Simulation summary

DFT-r2SCAN run on Ca3BiO3Cl3 (Pnma, #62) finished: principal component of the electric field gradient at the bismuth site = -66.4 ×10²¹ V/m², asymmetry parameter of the electric field gradient at Bi = 0.13, Bi NQCC (absolute value) = 677 MHz, highest pure quadrupole resonance frequency of bismuth = 113 MHz
DFT-r2SCAN run on Ni6GaAl5 (Cmmm, #65) finished: average imaginary part of the interband relative permittivity (800–2500 nm) = 3.0
DFT-r2SCAN run on Rb2PuO3 (C2/m) finished: effective mass of electrons = 15.00 mₑ
DFT-r2SCAN run on CaYIrPd (F-43m, #216) finished: imaginary dielectric function ε2 (interband only) at 0.5 eV = 143, imaginary dielectric function ε2 (interband only) at 0.75 eV = 67, imaginary dielectric function ε2 (interband only) at 1 eV = 43, imaginary dielectric function ε2 (interband only) at 1.25 eV = 36, imaginary dielectric function ε2 (interband only) at 1.5 eV = 30, imaginary dielectric function ε2 (interband only) at 2 eV = 14
r2SCAN+U run on NaYbCu2F8 (I422) finished: net spin moment = 0.1 μ_B/atom
DFT-r2SCAN run on diantimony pentoxide (Pbam, #55), recoil-free γ-ray resonance absorption by antimony-121 finished: Sb isomer shift relative to InSb = 9.11 mm/s, eQV_zz(Sb) = 5.54 mm/s, principal component of the electric field gradient at the antimony site = -12.6 ×10²¹ V/m², asymmetry parameter of the electric field gradient at Sb = 0.58
DFT-r2SCAN run on LaPtH5 (C2/c, #15) finished: H 1s orbital occupancy per atom = 1.1, occupied H 1s band center relative to the Fermi level = -5.83 eV
DFT-r2SCAN run on AcMg4In2 (R-3m) finished: mean net atomic charge of Ac from Bader analysis = 1.50 e, mean net atomic charge of Mg from Bader analysis = 1.22 e, mean net atomic charge of In from Bader analysis = -3.19 e
DFT-r2SCAN run on Ca5In2Ga2 (Cmce, #64) finished: Drude plasma frequency = 2.64 eV, rms electron group velocity at EF = 4.02 ×10⁵ m/s, ρλ = 30.9 ×10⁻¹⁶ Ω m², lowest free-carrier plasma energy = 2.16 eV, ωp,max = 2.91 eV, resistivity × MFP along the best axis = 27.4 ×10⁻¹⁶ Ω m²
DFT-r2SCAN run on CaLaCuAg (F-43m) finished: Ca 3d partial density of states at the Fermi level per eV per Ca atom = 0.47, La 5d partial density of states at the Fermi level per eV per La atom = 1.25, La 4f partial density of states at the Fermi level per eV per La atom = 0.15, Cu 3d partial density of states at the Fermi level per eV per Cu atom = 0.086, Ag 4d partial density of states at the Fermi level per eV per Ag atom = 0.050
DFT-r2SCAN run on Sc2Co5P3 (Cmc21, #36) finished: theoretical band gap Eg = 0.0 eV
DFT-r2SCAN run on ScIn3S6 (R3, #146) finished: effective mass of electrons = 0.46 mₑ
DFT-r2SCAN run on TiSnS2 (P63/mmc) finished: Ti 3d partial density of states at the Fermi level per eV per Ti atom = 0.70, Sn 5s partial density of states at the Fermi level per eV per Sn atom = 0.095, Sn 5p partial density of states at the Fermi level per eV per Sn atom = 0.27, S 3p partial density of states at the Fermi level per eV per S atom = 0.064
DFT-r2SCAN run on Y2ScNi2 (C2/m, #12) finished: Drude plasma frequency = 2.43 eV, rms electron group velocity at EF = 2.52 ×10⁵ m/s, ρλ = 22.0 ×10⁻¹⁶ Ω m², lowest free-carrier plasma energy = 1.72 eV, ωp,max = 3.26 eV, resistivity × MFP along the best axis = 12.9 ×10⁻¹⁶ Ω m²
r2SCAN+rVV10 run on FeC6N6H4 (P21/c, #14) finished: hole effective mass at 15° from [101] = 4.0 mₑ, hole mass along the b-axis = 7.9 mₑ, hole effective mass at 8° from [10−1] = 27 mₑ
r2SCAN+rVV10 run on La6SbP2S3 (C2/m, #12) finished: imaginary dielectric function ε2 (interband only) at 0.5 eV = 15, imaginary dielectric function ε2 (interband only) at 0.75 eV = 4.0, imaginary dielectric function ε2 (interband only) at 1 eV = 1.7, imaginary dielectric function ε2 (interband only) at 1.25 eV = 0.95, imaginary dielectric function ε2 (interband only) at 1.5 eV = 0.74, imaginary dielectric function ε2 (interband only) at 2 eV = 2.4
r2SCAN+rVV10 run on ZnGa2Te3S (P1) finished: C45 = -0.5 GPa, C46 = -0.6 GPa, C56 = 1.1 GPa
DFT-r2SCAN run on La2MgSn (P4/mmm, #123), recoil-free γ-ray resonance absorption by tin-119 finished: chemical isomer shift of tin relative to SnO2 or CaSnO3 = 1.91 mm/s, Mössbauer quadrupole splitting of tin = 0.83 mm/s, principal component of the electric field gradient at the tin site = -9.99 ×10²¹ V/m², asymmetry parameter of the electric field gradient at Sn = 0.00
r2SCAN+U run on Sr3LaCu4O8 (Pmc21, #26) finished: O 2p orbital occupancy per atom = 5.2, occupied O 2p band center relative to the valence band maximum = -2.68 eV
DFT-r2SCAN run on Sc4GeCAs (I4mm, #107) (remark: metallic, and in good metals electrons carry most of the heat) finished: ratio of bulk to shear moduli (K/G) = 1.55, longitudinal sound velocity = 6.52 km s⁻¹, transverse elastic wave velocity vt = 3.84 km s⁻¹, average sound speed v_avg = 4.25 km s⁻¹, θ_Debye = 476 K, glass limit of κ_lat = 1.1 W/m·K
DFT-r2SCAN run on La8RuPd2 (C2/m, #12) finished: formation energy per atom = -0.4 eV/atom
DFT-r2SCAN run on TiMn4Ga (C2/m) finished: Bader volume averaged over Ti sites = 11.3 Å3, Bader volume averaged over Mn sites = 14.7 Å3, Bader volume averaged over Ga sites = 17.4 Å3
DFT-r2SCAN run on CaY2Ni9 (R-3m, #166) finished: Y 4d orbital occupancy per atom = 2.4, occupied Y 4d band center relative to the Fermi level = -2.61 eV, Ni 3d orbital occupancy per atom = 8.9, occupied Ni 3d band center relative to the Fermi level = -1.93 eV
DFT-r2SCAN run on Ti4Nb2Mo (P-1, #2) finished: net spin moment = 0.0 μ_B/atom